Formula	Space group	Case	Functional	Remark	Result
NiGe	-	(010) film, about 10 Å thick	LDA	-	N(E) within ~0.2 eV of E<sub>F</sub> 0.409 states/eV per atom
NiPdGeSi(100)	Pmn2<sub>1</sub>	t<sub>film</sub> = 7.0 Å	rSCAN	-	N(E) within ~0.2 eV of E<sub>F</sub> 0.398 states/eV per atom
ZrHfC<sub>2</sub>(11-20)	R-3m	t<sub>film</sub> = 8.3 Å	LDA	-	N(E) within ~0.2 eV of E<sub>F</sub> 0.420 states/eV per atom
SnHfSe<sub>2</sub>Te<sub>2</sub>	P2/m	-	RPBE	-	N(E) within ~0.2 eV of E<sub>F</sub> 0.400 states/eV per atom
MnO	-	film with its surfaces parallel to the (001) planes, thickness of about 11 Å, with substitution of the outermost Mn by Fe	PBEsol	-	N(E) within ~0.2 eV of E<sub>F</sub> 0.773 states/eV per atom; spin polarization ratio near the Fermi energy -19.60 %; maximum local spin moment 3.956 Bohr magnetons
marcasite FeTe<sub>2</sub>(001)	-	t<sub>film</sub> = 5.8 Å	vdW-DF-cx	doubtful	N(E) within ~0.2 eV of E<sub>F</sub> 1.305 states/eV per atom
osbornite (TiN)	-	(001)-oriented surface, t<sub>film</sub> = 12.7 Å	PBE	-	N(E) within ~0.2 eV of E<sub>F</sub> 0.374 states/eV per atom
Mo<sub>2</sub>Ti<sub>2</sub>CN(100)	I-4m2	t<sub>film</sub> = 8.5 Å	r2SCAN	-	N(E) within ~0.2 eV of E<sub>F</sub> 0.660 states/eV per atom
Mo<sub>3</sub>NbTa	R3m	-	PBE	-	N(E) within ~0.2 eV of E<sub>F</sub> 0.530 states/eV per atom; Hill-averaged shear modulus G<sub>H</sub> 91.99 GPa; Hill-averaged Young's modulus 243.5 GPa; single-crystal elastic constant C11 351.0 GPa; single-crystal elastic constant C12 161.3 GPa; single-crystal elastic constant C13 183.6 GPa
h-RuZrP(10-10)	P-62m	t<sub>film</sub> = 22.2 Å	PBEsol	-	N(E) within ~0.2 eV of E<sub>F</sub> 0.644 states/eV per atom
NbTa<sub>2</sub>HfO<sub>8</sub>(010)	Imm2	t<sub>film</sub> = 3.5 Å	PBE	-	N(E) within ~0.2 eV of E<sub>F</sub> 0.398 states/eV per atom
Al<sub>4</sub>Ba	I4/mmm	-	PBEsol	-	N(E) within ~0.2 eV of E<sub>F</sub> 0.271 states/eV per atom
HfN(11-20)	P6<sub>3</sub>mc	t<sub>film</sub> = 6.9 Å	PBE	-	N(E) within ~0.2 eV of E<sub>F</sub> 0.429 states/eV per atom
ZrHf<sub>2</sub>C<sub>3</sub>(001)	Immm	t<sub>film</sub> = 19.8 Å	optB88-vdW	-	N(E) within ~0.2 eV of E<sub>F</sub> 0.275 states/eV per atom
hexagonal TaSi<sub>2</sub>	-	-	vdW-DF2	-	N(E) within ~0.2 eV of E<sub>F</sub> 0.333 states/eV per atom
VTa<sub>2</sub>(001)	Fmmm	t<sub>film</sub> = 6.6 Å	LDA	-	N(E) within ~0.2 eV of E<sub>F</sub> 1.288 states/eV per atom
Al<sub>2</sub>AgNi(11-20)	R3m	t<sub>film</sub> = 7.1 Å	r2SCAN	doubtful	N(E) within ~0.2 eV of E<sub>F</sub> 0.670 states/eV per atom
1T-PtSe<sub>2</sub>	P-3m1	-	PBE+D3(BJ)	-	N(E) within ~0.2 eV of E<sub>F</sub> 0.245 states/eV per atom
BiPdSb(001)	P-1	t<sub>film</sub> = 12.6 Å	LDA	-	N(E) within ~0.2 eV of E<sub>F</sub> 0.509 states/eV per atom
beta-Co(001)	-	t<sub>film</sub> = 8.7 Å	PBEsol	-	N(E) within ~0.2 eV of E<sub>F</sub> 1.177 states/eV per atom; spin polarization ratio near the Fermi energy -75.46 %; maximum local spin moment 1.823 Bohr magnetons
Cu2AsBr	P3m1	-	PBEsol+SOC	-	N(E) within ~0.2 eV of E<sub>F</sub> 0.325 states/eV per atom; average electron speed at the Fermi level 5.413 10⁵ m/s
CuLi<sub>2</sub>O<sub>2</sub>	Immm	-	PBEsol	-	N(E) within ~0.2 eV of E<sub>F</sub> 0.604 states/eV per atom
TiZrSi<sub>2</sub>	Pmn2<sub>1</sub>	-	PBE	-	N(E) within ~0.2 eV of E<sub>F</sub> 0.293 states/eV per atom
CdCrSe2	R3m	(11-20) surface, 8.3 Å film	WC	-	N(E) within ~0.2 eV of E<sub>F</sub> 0.239 states/eV per atom; spin polarization ratio near the Fermi energy 100 %; maximum local spin moment 4.005 Bohr magnetons
CoAl<sub>3</sub>	-	film with its surfaces parallel to the (111) planes, ~11 Å thick	PBE	-	N(E) within ~0.2 eV of E<sub>F</sub> 0.470 states/eV per atom
ZrHfSi<sub>2</sub>	Pmn2<sub>1</sub>	-	PBEsol	-	N(E) within ~0.2 eV of E<sub>F</sub> 0.237 states/eV per atom
Ta4WC5	Immm	-	PBE	-	N(E) within ~0.2 eV of E<sub>F</sub> 0.364 states/eV per atom
MnS(001)	Fm-3m	t<sub>film</sub> = 7.4 Å	LDA	not the ground state	N(E) within ~0.2 eV of E<sub>F</sub> 0.923 states/eV per atom; spin polarization ratio near the Fermi energy -24.24 %; maximum local spin moment 3.578 Bohr magnetons
Ge<sub>3</sub>Si<sub>2</sub>C(010)	Cm	t<sub>film</sub> = 5.4 Å	r2SCAN	-	N(E) within ~0.2 eV of E<sub>F</sub> 0.355 states/eV per atom
Au<sub>4</sub>Cr(110)	I4/m	t<sub>film</sub> = 9.3 Å	r2SCAN	-	N(E) within ~0.2 eV of E<sub>F</sub> 0.382 states/eV per atom; spin polarization ratio near the Fermi energy 25.56 %; maximum local spin moment 3.921 Bohr magnetons
CdMg<sub>3</sub>	-	film with its surfaces parallel to the (0001) planes, ~10 Å thick	optB86b-vdW	-	N(E) within ~0.2 eV of E<sub>F</sub> 0.465 states/eV per atom
TiSi(100)	Cmmm	t<sub>film</sub> = 9.0 Å	PBEsol	-	N(E) within ~0.2 eV of E<sub>F</sub> 0.781 states/eV per atom